| formula | space group | system | functional | result | experiment |
|---|---|---|---|---|---|
| orthorhombic PdAgCuO4 | No. 74 | - | BEEF-vdW | density of states N(E) averaged over approximately EF ± 0.4 eV 0.543 states/eV per atom | - |
| tetragonal Ba5Hf4Te13 | No. 139 | - | r²SCAN | density of states N(E) averaged over approximately EF ± 0.4 eV 0.144 states/eV per atom | - |
| trigonal ordered TaReS2.5Te1.5 | No. 156 | - | OFR2 | density of states N(E) averaged over approximately EF ± 0.4 eV 0.732 states/eV per atom | - |
| trigonal Cu3Nb2S8 | No. 164 | - | rVV10 | density of states N(E) averaged over approximately EF ± 0.4 eV 0.521 states/eV per atom; spin polarization near the Fermi level -0.97 %; largest on-site spin moment 0.224 Bohr magnetons | - |
| tetragonal Fe3B | No. 121 | (001) biaxial strain, ε = +3% | BLYP | density of states N(E) averaged over approximately EF ± 0.4 eV 0.871 states/eV per atom; spin polarization near the Fermi level -2.99 %; largest on-site spin moment 1.947 Bohr magnetons | - |
| tetragonal MnCo2Pt9 | No. 123 | - | r²SCAN | density of states N(E) averaged over approximately EF ± 0.4 eV 0.746 states/eV per atom; spin polarization near the Fermi level -8.71 %; polycrystalline shear modulus in the Voigt-Reuss-Hill approximation 95.64 GPa; Young's modulus (Voigt–Reuss–Hill average) 253.1 GPa; elastic stiffness constant C11 332.1 GPa; elastic stiffness constant C12 197.8 GPa | - |
| hexagonal Ni8PdAu3 | No. 187 | - | r²SCAN | density of states N(E) averaged over approximately EF ± 0.4 eV 1.188 states/eV per atom; spin polarization near the Fermi level -70.92 %; largest on-site spin moment 0.908 Bohr magnetons | - |
| monoclinic Ca3LaRh4Sn8 | No. 8 | at p = 2 GPa | HSE06 | density of states N(E) averaged over approximately EF ± 0.4 eV 0.290 states/eV per atom | - |
| orthorhombic Hf2Fe2Ir4CoNi3Ga4 | No. 42 | - | BLYP | density of states N(E) averaged over approximately EF ± 0.4 eV 0.589 states/eV per atom; spin polarization near the Fermi level -38.98 %; largest on-site spin moment 2.595 Bohr magnetons | - |
| tetragonal In2Pt | No. 140 | - | AM05 | density of states N(E) averaged over approximately EF ± 0.4 eV 0.404 states/eV per atom | - |
| orthorhombic CoPd3 | No. 59 | up-up-down-down spin configuration | r2SCAN-L | density of states N(E) averaged over approximately EF ± 0.4 eV 1.382 states/eV per atom; largest on-site spin moment 2.133 Bohr magnetons; ΔE with respect to the parallel-spin start 145.3 meV per Co atom | CoPd3 (phase not stated): ordered moment = 2 μB (for Co, neutron diffraction) |
| orthorhombic ZrIrSi | No. 62 | at the lattice parameters of NbIrSi | r²SCAN | density of states N(E) averaged over approximately EF ± 0.4 eV 0.483 states/eV per atom; polycrystalline shear modulus in the Voigt-Reuss-Hill approximation 148.5 GPa; Young's modulus (Voigt–Reuss–Hill average) 382.4 GPa; νH 0.288; polycrystalline P-wave velocity 6.540 km s⁻¹; polycrystalline transverse sound velocity 3.570 km s⁻¹ | - |
| orthorhombic TiBi4 | No. 72 | - | PBEsol | density of states N(E) averaged over approximately EF ± 0.4 eV 0.679 states/eV per atom | - |
| Y2CoIn8 | P4/mmm | on the lattice of Sc2CoIn8 | PBEsol | density of states N(E) averaged over approximately EF ± 0.4 eV 0.389 states/eV per atom; polycrystalline shear modulus in the Voigt-Reuss-Hill approximation 46.53 GPa; Young's modulus (Voigt–Reuss–Hill average) 119.7 GPa; elastic stiffness constant C11 159.0 GPa; elastic stiffness constant C12 58.77 GPa; elastic stiffness constant C13 61.45 GPa | - |
| monoclinic Y3ScGa2Se6 | No. 8 | +1.6% biaxial strain parallel to (100), zero out-of-plane strain | r2SCAN+SOC | density of states N(E) averaged over approximately EF ± 0.4 eV 0.469 states/eV per atom | - |
| monoclinic TiSn2Pt2Se10 | No. 12 | - | rev-vdW-DF2 | density of states N(E) averaged over approximately EF ± 0.4 eV 0.264 states/eV per atom | - |